First-principles data

When an orthorhombic ZrGe2(010)/cubic NaCl(100) stack is calculated with r2SCAN+rVV10 with HSE06 band edges (remark: this method failed a lab check: a barrier's change between two metals on one substrate), the barrier height ΦBn is 1.21 eV and the barrier height ΦBp is 5.48 eV.

When a cubic V3Sn(110)/monoclinic HfO2(10-1) stack is calculated with r2SCAN+rVV10 with HSE06 band edges (remark: this method failed a lab check: a barrier's change between two metals on one substrate), the barrier height ΦBn is 1.43 eV and the barrier height ΦBp is 4.24 eV.

When the ZrNi2RuBe2(010) surface (Cmmm) (NSP calculation) is calculated with DFT (r2SCAN), the work function is 3.92 eV.

We ran r2SCAN+rVV10 on grossite CaAl4O7(11-1)/cubic InSb(110) and found that its interfacial work of separation is 0.615 J/m2, its shortest nearest-neighbor distance across the interface is 2.02 Å and its interfacial dipole energy is 0.159 eV.

When a trigonal AgScSe2(10-10)/cubic CdTe(100) junction is calculated with r2SCAN+rVV10 with HSE06 band edges, the VBM of the film relative to the substrate is 0.0821 eV and the CBM of the film relative to the substrate is 0.141 eV.

We ran r2SCAN+rVV10 with HSE06 band edges on an orthorhombic AlGaN2(010) [wurtzite (10-10)]/rhombohedral Al2O3(01-12) junction and found that its VBM of the film relative to the substrate is 1.38 eV and its CBM of the film relative to the substrate is -2.43 eV.

When cubic Fe(110)/orthorhombic LaInO3(001), lattice match 2 is calculated with r2SCAN+rVV10 (remark: this method failed a lab check: work of separation), the interfacial work of separation is 2.46 J/m2.

We ran r2SCAN+rVV10 with HSE06 band edges on a trigonal BeF2(10-11)/tetragonal SnO2(100) junction and found that its VBM of the film relative to the substrate is -2.68 eV and its CBM of the film relative to the substrate is 5.54 eV.

When Ho3Pt2Al4 (P-6) is calculated with DFT (PBEsol), the bulk modulus B is 106 GPa.

When cubic ZnS(110)/HfO2(010) [Pbca] is calculated with r2SCAN+rVV10, the interfacial work of separation is 1.31 J/m2, the shortest nearest-neighbor distance across the interface is 1.94 Å and the interfacial dipole energy is 0.317 eV.

We ran r2SCAN+rVV10 on hexagonal ZnO(0001)A/trigonal HfSe2(0001) and found that its interfacial work of separation is 1.14 J/m2, its shortest nearest-neighbor distance across the interface is 1.83 Å and its interfacial dipole energy is -0.554 eV.

We ran DFT (r2SCAN) on HoPtAl2 (Cmcm) and found that its −ΔE for reaction with Mg(s) is 0.00 eV per Mg atom and its first-step mass gain due to Mg uptake is 0.0 %.

When In0.125Ga0.875As/In0.3125Al0.5Ga0.1875As0.625P0.375 on In0.125Ga0.875As(001) is calculated with HSE06 + SOC, the CBM of the second layer relative to the first layer is 0.520 eV, the VBM of the first layer relative to the second layer is 0.423 eV, the calculated band gap Eg of the first layer is 1.05 eV and the calculated band gap Eg of the second layer is 1.99 eV.

When I41/amd TiO2(101) on Pmc21 AlGaN2(100) [wurtzite (11-20)], fit 2 is calculated with r2SCAN+rVV10, the interfacial work of separation is 1.33 J/m2, the shortest nearest-neighbor distance across the interface is 1.82 Å and the interfacial dipole energy is -0.197 eV.

We ran r2SCAN+rVV10 on CrB-type TaB(010)/cubic ZrN(100) and found that its interfacial work of separation is 6.16 J/m2, its shortest nearest-neighbor distance across the interface is 2.18 Å and its contact potential difference is 2.10 eV.

We ran r2SCAN+rVV10 on cubic NaCl(100)/cubic Si(111), lattice match 4 and found that its shortest nearest-neighbor distance across the interface is 2.30 Å.